| crystal | symmetry | system | method | remark | highest Γ-point phonon frequency [1/cm] |
|---|---|---|---|---|---|
| tetragonal IrRh | P4/mmm, #123 | (001) in-plane biaxial strain of -0.75% | PET-OMAD-S (machine-learned potential) | without LO-TO splitting | 205 |